Simulation summary

[PBEsol+DMFT] Heusler TaCo₂Al, -2.25% biaxial strain parallel to (001), zero out-of-plane strain: largest lasting magnetic moment of any d shell in the paramagnetic regime = 0.437 μ_B, largest instantaneous d-shell magnetic moment = 1.435 μ_B, QP mass enhancement = 1.765